First-principles data

formula & space group & method & result \\
\hline
Li$_2$LaPuO$_2$Se$_2$ & #99 & r2SCAN & energy above hull 12 meV/atom; cohesive energy 5.19 eV/atom; density 6.59 g/cm³; formation energy with spin-orbit coupling -2.551 eV/atom \\
CuNpI6 & C2/m & HSE06 & calculated least direct gap 1.33 eV \\
CaTi2O5 & Cmcm & r2SCAN & volume 12.6 Å³/atom \\
Ti$_2$Ir$_5$GaB$_2$ & #127 & r2SCAN & formation energy -0.72 eV/atom \\